Simulation summary

Calculations on Cu3Ag2Se4 (P-43m) (-1.6% biaxial strain in the (001) plane) with LDA yield an energy relative to the unstrained cell of 1.016 meV/atom and a mean in-plane stress, positive in tension of -0.473 GPa.
Calculations on barium monosilicide (Cmcm) (-3% biaxial strain in the (001) plane) with PBE yield an energy relative to the unstrained cell of 14.12 meV/atom and a mean in-plane stress, positive in tension of -2.514 GPa.